Computed values

| formula | space group | case | theory | remark | electron affinity [eV] | experiment |
|---|---|---|---|---|---|---|
| InAuSb2 | R3m | (11-20) surface, 6.8 Å film | GGA-PBE | - | 4.0 | - |
| hexagonal CdSe | - | (10$\bar{1}$0) surface, 11.4 Å film | HSE06+D3(BJ) | - | 4.3 | CdSe (P63mc): electron affinity = 4.95 eV (approximate value) |
| Ti2Mo2TeSe7 | - | sheet | GGA-PBE | doubtful | 5.3 | - |
| S$_3$Sc$_4$Se$_3$ | - | atomically thin sheet | HSE | - | 4.6 | - |